compound  symmetry  functional  result
YMg2Ag  Cmcm  r²SCAN  ρλ along the worst axis 23.5 ×10⁻¹⁶ Ω m²
Ir3Sn2Ge2  C2/m  r²SCAN  iridium 5d density of states at the Fermi energy per eV per iridium atom 0.54; tin 5s density of states at the Fermi energy per eV per tin atom 0.079; tin 5p density of states at the Fermi energy per eV per tin atom 0.34; germanium 4s density of states at the Fermi energy per eV per germanium atom 0.053; germanium 4p density of states at the Fermi energy per eV per germanium atom 0.36